Calculated properties

Within hybrid DFT (HSE06), Ba4 Cd4 Ge3 Si1 (I4mm) is found to have a lowest zone-centre optic mode frequency (negative when imaginary) of 61.00 cm-1.